crystal & space group & system & theory & remark & bulk modulus B [GPa] \\
\hline
CsRuO₃ & P2₁/c, monoclinic & - & PBEsol & not the ground state & 23 \\
Pb₃Cl₄Br₂ & P3̄m1, trigonal & - & PBEsol & - & 40 \\
CaMgAuSi2 & I-4m2 & on the lattice of SrMgAuSi2 & r²SCAN & - & 62 \\
SrAuZn₂Ga & I4mm, tetragonal & - & PET-OMat-S (machine-learned potential) & - & 56 \\
ScFeC₂ & P4/nmm, tetragonal & - & r²SCAN & doubtful & 172 \\
TiPdGe & P6̄m2, hexagonal & - & PET-OMat-S (machine-learned potential) & - & 139 \\
double perovskite Ba₂CdWO₆ & Fm3̄m, cubic & - & PBEsol & - & 134 \\
CoAl₈ & I4/mmm, tetragonal & - & PET-OMat-S (machine-learned potential) & doubtful: the cell is unstable against strain in DFT & 94 \\
KNaSe & P4/nmm & - & MACE-MPA-0 (machine-learned potential) & - & 20 \\
Ag₄Sn & C2/m, monoclinic & - & PBEsol & - & 105 \\
Pt₄Co₄Al & I4/mmm, tetragonal & - & SevenNet-0 (machine-learned potential) & - & 203 \\
InGa3P3Sb & P3m1 & - & SOGGA & - & 69 \\